Crystal & Space group & Theory & Computed E$_{g}$^dir − E$_{g}$ (mBJ) [eV] \\
\hline
ordered Cs$_{0.5}$Na$_{0.5}$Sn & P2$_{1}$/c, no. 14 & mBJ & 0.04 \\
CsPaS3 & Pm-3m & mBJ & 0.00 \\
chalcopyrite CuInS2 & I-42d & mBJ & 0.00 \\
Cs$_{3}$AuSn$_{4}$ & Pmmn, no. 59 & mBJ & 0.25 \\
LiYSeS & P2$_{1}$2$_{1}$2$_{1}$, no. 19 & mBJ & 0.00 \\
AuSBr & P21/c & mBJ & 0.02 \\
Hf3Se2S4 & C2/m & mBJ & 0.49 \\
CsAuHg & Cmcm & mBJ & 0.74 \\
Cs$_{3}$SrTlPb$_{3}$ & Cmc2$_{1}$, no. 36 & mBJ & 0.00 \\